First-principles data

HSE06 predicts that HgPt3Al8 [Pm-3m] (remark: without LO-TO splitting) has a highest optical phonon frequency at Γ of 330 cm-1.

PBEsol gives ZrRuFeSi [F-43m] (remark: without LO-TO splitting) a highest optical phonon frequency at Γ of 277 cm-1.

Stillinger-Weber (force field) gives Cd4Hg2SSe5 [P3m1] (remark: without LO-TO splitting) a highest optical phonon frequency at Γ of 352 cm-1.

r²SCAN predicts that BaAg2As2 [I4/mmm] (on the lattice of BaAg2Si2) (remark: without LO-TO splitting) has a highest optical phonon frequency at Γ of 241 cm-1.

PBEsol gives Ga3NAs2 [P3m1] (remark: without LO-TO splitting) a highest optical phonon frequency at Γ of 566 cm-1.

r²SCAN predicts that Hf3Cu2 [I4/mmm] (at 4 GPa) (remark: without LO-TO splitting) has a highest optical phonon frequency at Γ of 191 cm-1.

PBEsol predicts that CdSnO3 [R3c] (remark: without LO-TO splitting) has a highest optical phonon frequency at Γ of 676 cm-1.

PBEsol gives Ga2Te3 [I41md] (-1.5% biaxial strain in the (001) plane) (remark: without LO-TO splitting) a highest optical phonon frequency at Γ of 256 cm-1.

r2SCAN+D3(BJ) predicts that ordered Rb0.5Li0.5Cl [P4/nmm] (remark: without LO-TO splitting) has a highest optical phonon frequency at Γ of 408 cm-1.

PBEsol gives Mg5Ni [P4/mmm] (remark: without LO-TO splitting) a highest optical phonon frequency at Γ of 287 cm-1.

r2SCAN+D3(BJ)-ATM gives KYO2 [P63/mmc] (remark: without LO-TO splitting) a highest optical phonon frequency at Γ of 524 cm-1.

PET-OMAD-S (machine-learned potential) predicts that GaB2N2P [I-4m2] (remark: without LO-TO splitting) has a highest optical phonon frequency at Γ of 862 cm-1.